1. diamond cubic Si (Fd-3m), vanadium (V, which isn't a vacancy) on Si's site, charge -1, spin 1, about Td symmetry, nucleus: Si with 4 Si at 2.34 to 2.36 Å, 3.88 Å from the atom with the most spin, mean of 12 alike: PBEsol on HSE06 geometries (remark: the isotropic part lacks core polarization) isotropic ²⁹Si hyperfine coupling a -17.7 MHz, axial ²⁹Si hyperfine coupling b (A∥ = a + 2b) -0.28 MHz